r2SCAN gives interstitial Cl at the full screw dislocation core in cubic Ge (space group Fd3̄m, No. 227) (Burgers vector 1/2⟨110⟩, line along ⟨110⟩, core structure: glide set, reconstructed with a double period, one defect per 16.1 Å of line) a distance from Cl to its nearest atom (in the bulk, charge +1) of 2.27 Å and a Löwdin charge of Cl (in the bulk, charge +1) of -0.06 e.